[DD-RSH-CAM] α-quartz germanium oxide in P3₁21, Ru(Ge) defect: zero-phonon line for electron capture in charge state +1 = 4.64 eV, Franck-Condon shift dFC for capture of an electron by a center of charge +1 = 1.08 eV, mean phonon energy ħω for electron capture at q = +1 = 104 meV, Huang–Rhys factor S (lower bound, electron capture, q = +1) = 10.4, classical barrier for electron capture by multiphonon emission at a center of charge +1 = 2.95 eV, emission peak energy for radiative electron capture in charge state +1 = 3.57 eV
[DD-RSH-CAM] zinc-blende InP in F-43m, B on P's site: zero-phonon line for electron capture in charge state -1 = 0.79 eV, Franck-Condon shift dFC for capture of an electron by a center of charge -1 = 0.20 eV, mean phonon energy ħω for electron capture at q = -1 = 35 meV, Huang–Rhys factor S (lower bound, electron capture, q = -1) = 5.8, classical barrier for electron capture by multiphonon emission at a center of charge -1 = 0.42 eV, emission peak energy for radiative electron capture in charge state -1 = 0.58 eV
[r2SCAN with HSE06 band edges] cubic yttrium(III) oxide, Bi(Y) defect, on the 8a site with 6 O neighbours at a mean 2.28 Å: zero-phonon line for electron capture in charge state +2 = 3.87 eV, Franck-Condon shift dFC for capture of an electron by a center of charge +2 = 1.20 eV, mean phonon energy ħω for electron capture at q = +2 = 69 meV, Huang–Rhys factor S (lower bound, electron capture, q = +2) = 17.4, classical barrier for electron capture by multiphonon emission at a center of charge +2 = 1.48 eV, FWHM at room temperature of the luminescence from electron capture by a centre of charge +2 = 0.73 eV
[r2SCAN with HSE06 band edges] ferroelectric orthorhombic zirconium oxide, Re(Zr) defect: zero-phonon line (ZPL) for hole capture at q = 0 = 3.11 eV, reorganisation energy λ for hole capture by a centre of charge 0 = 1.17 eV, average vibrational quantum for hole capture by a center of charge 0 = 59 meV, lower bound on the Huang–Rhys factor S for hole capture in charge state 0 = 19.9, classical hole capture barrier (q = 0) = 0.80 eV, free-to-bound emission linewidth at room temperature (hole capture in charge state 0) = 0.69 eV
[r2SCAN with HSE06 band edges] HfO2 in P42/nmc, interstitial Ni (remark: a lower state may be missing): zero-phonon line (ZPL) for hole capture at q = +1 = 3.59 eV, reorganisation energy λ for hole capture by a centre of charge +1 = 1.44 eV, average vibrational quantum for hole capture by a center of charge +1 = 47 meV, lower bound on the Huang–Rhys factor S for hole capture in charge state +1 = 30.6, classical hole capture barrier (q = +1) = 0.80 eV, free-to-bound emission linewidth at room temperature (hole capture in charge state +1) = 0.72 eV
[DD-RSH-CAM] corundum-type gallia, N(O) defect (remark: this method missed its lab check on levels): zero-phonon line (ZPL) for hole capture at q = -1 = 3.26 eV, reorganisation energy λ for hole capture by a centre of charge -1 = 1.27 eV, average vibrational quantum for hole capture by a center of charge -1 = 58 meV, lower bound on the Huang–Rhys factor S for hole capture in charge state -1 = 22.1, classical hole capture barrier (q = -1) = 0.77 eV, luminescence band maximum for radiative capture of a hole by the defect with charge -1 = 1.99 eV
[r2SCAN+rVV10 with HSE06 band edges] 2H-tungsten disulphide in P6₃/mmc, P(W) defect (remark: this method missed its lab check on levels): zero-phonon line for electron capture in charge state 0 = 1.18 eV, Franck-Condon shift dFC for capture of an electron by a center of charge 0 = 0.02 eV, FWHM at room temperature of the luminescence from electron capture by a centre of charge 0 = 0.08 eV
[DD-RSH-CAM] CaF2 in Fm-3m, Ge on Ca's site: zero-phonon line (ZPL) for hole capture at q = -1 = 10.52 eV, reorganisation energy λ for hole capture by a centre of charge -1 = 2.69 eV, average vibrational quantum for hole capture by a center of charge -1 = 36 meV, lower bound on the Huang–Rhys factor S for hole capture in charge state -1 = 75.5, classical hole capture barrier (q = -1) = 5.71 eV, luminescence band maximum for radiative capture of a hole by the defect with charge -1 = 7.83 eV
[r2SCAN with HSE06 band edges] α-Si3N4 in P31c, Na on Si's site, on the 6c site with 4 N neighbours at a mean 1.74 Å: zero-phonon line (ZPL) for hole capture at q = -2 = 3.11 eV, reorganisation energy λ for hole capture by a centre of charge -2 = 2.00 eV, average vibrational quantum for hole capture by a center of charge -2 = 25 meV, lower bound on the Huang–Rhys factor S for hole capture in charge state -2 = 79.9, classical hole capture barrier (q = -2) = 0.15 eV, free-to-bound emission linewidth at room temperature (hole capture in charge state -2) = 0.79 eV
[DD-RSH-CAM] magnesia, Se(O) defect: zero-phonon line for electron capture in charge state +1 = 6.37 eV, Franck-Condon shift dFC for capture of an electron by a center of charge +1 = 1.14 eV, mean phonon energy ħω for electron capture at q = +1 = 72 meV, Huang–Rhys factor S (lower bound, electron capture, q = +1) = 15.7, classical barrier for electron capture by multiphonon emission at a center of charge +1 = 6.04 eV, emission peak energy for radiative electron capture in charge state +1 = 5.24 eV
[DD-RSH-CAM] molybdenite (molybdenum(IV) sulfide) in P6₃/mmc, Auᵢ defect (remark: a lower state may be missing; a charge may not be stable; this method missed its lab check on levels): zero-phonon line (ZPL) for hole capture at q = 0 = 1.19 eV, reorganisation energy λ for hole capture by a centre of charge 0 = 0.19 eV, luminescence band maximum for radiative capture of a hole by the defect with charge 0 = 0.99 eV, free-to-bound emission linewidth at room temperature (hole capture in charge state 0) = 0.24 eV
[HSE] indium gallium zinc oxide in R3m, As(O) defect, on the 3a site with 1 Ga + 3 Zn neighbours at a mean 1.98 Å (remark: not checked against measurements): zero-phonon line (ZPL) for hole capture at q = -1 = 2.52 eV, reorganisation energy λ for hole capture by a centre of charge -1 = 0.70 eV, average vibrational quantum for hole capture by a center of charge -1 = 52 meV, lower bound on the Huang–Rhys factor S for hole capture in charge state -1 = 13.6, classical hole capture barrier (q = -1) = 1.18 eV, luminescence band maximum for radiative capture of a hole by the defect with charge -1 = 1.82 eV
[DD-RSH-CAM] gallium(III) phosphide, Ta(Ga) defect: zero-phonon line for electron capture in charge state +1 = 1.45 eV, Franck-Condon shift dFC for capture of an electron by a center of charge +1 = 0.14 eV, mean phonon energy ħω for electron capture at q = +1 = 32 meV, Huang–Rhys factor S (lower bound, electron capture, q = +1) = 4.3, classical barrier for electron capture by multiphonon emission at a center of charge +1 = 3.10 eV, emission peak energy for radiative electron capture in charge state +1 = 1.31 eV
[DD-RSH-CAM] germanium, Sr(Ge) defect (remark: an unsure finite-size correction; not converged with the cell's size; a charge may not be stable; this method missed its lab check on levels): zero-phonon line for electron capture in charge state -1 = 0.38 eV
[r2SCAN+rVV10 with HSE06 band edges] 2H-tungsten diselenide, B(Se) defect: zero-phonon line for electron capture in charge state 0 = 1.20 eV, Franck-Condon shift dFC for capture of an electron by a center of charge 0 = 0.10 eV, mean phonon energy ħω for electron capture at q = 0 = 45 meV, Huang–Rhys factor S (lower bound, electron capture, q = 0) = 2.2, classical barrier for electron capture by multiphonon emission at a center of charge 0 = 3.03 eV, FWHM at room temperature of the luminescence from electron capture by a centre of charge 0 = 0.19 eV
[r2SCAN with HSE06 band edges] HfZrO4 in P-1, interstitial P, an ordered alloy (remark: a lower state may be missing): zero-phonon line (ZPL) for hole capture at q = -3 = 3.95 eV, reorganisation energy λ for hole capture by a centre of charge -3 = 1.07 eV, average vibrational quantum for hole capture by a center of charge -3 = 49 meV, lower bound on the Huang–Rhys factor S for hole capture in charge state -3 = 22.0, classical hole capture barrier (q = -3) = 1.93 eV, free-to-bound emission linewidth at room temperature (hole capture in charge state -3) = 0.63 eV